[optB88-vdW//rev-vdW-DF2] SiH₃ on Cp-precovered Mo(110) (2.3 Cp/nm²), 1.75 nm² cell (remark: the same calculation in rev-vdW-DF2 missed its lab check on clean surfaces; the clean surface's cell may differ in width): change in adsorption energy from the clean surface (positive if weaker) = -0.15 eV